Simulation summary

Au incorporated on the Al sublattice in 2H-AlN (uncharged, 2 unpaired e⁻) was studied in r²SCAN (remark: rough, as its electronic state depends on the k-points), where its on-site force constant of Au along the softest direction equals 7.7 eV/Å², its intermediate principal on-site spring constant k_mid of gold equals 10.1 eV/Å² and its Au self-force constant along the stiffest principal axis equals 11.8 eV/Å².